DFT results

Compound; Space group; Functional; Average bond length from Rb to its 6 closest atoms [Å]; Average bond length from K to its 6 closest atoms [Å]
K3RbAuBr2Cl; Pm, #6; r²SCAN; 3.371; 3.297